Sr5As2P6 (C2/m, no. 12)
functional: HSE06 + SOC
S (undoped, highest-σ direction, 900 K): -485 μV/K
intrinsic thermopower along the second most conductive direction at 900 K: -545 μV/K
Seebeck coefficient S of the undoped material at 900 K along the principal axis of lowest conductivity: -147 μV/K